DFT results

a Nb<sub>5</sub>Sb<sub>4</sub>/c-BN(001) Schottky junction was studied in DFT-r2SCAN, where its interface energy equals 4.45 J/m².
Within DFT-r2SCAN, a tantalum digermanide/zinc sulfide (110) Schottky junction is found to have an interface energy of 1.09 J/m².
Within DFT-r2SCAN, Zn on 3C-SiC(110) is found to have an interface energy of 2.02 J/m².
Within DFT-r2SCAN, a ZrOs/silicon(001) Schottky junction is found to have an interface energy of 0.84 J/m².